Crystal & Space group & Case & Theory & Ordering energy from a machine-learning potential, with cells relaxed by the potential rather than by DFT [meV per atom] \\
\hline
PbAl$_7$Ga$_7$CdAs$_{16}$ & C2 & pair: Cd Ga & a learned potential, in random cells that it relaxed and DFT didn't & 1 \\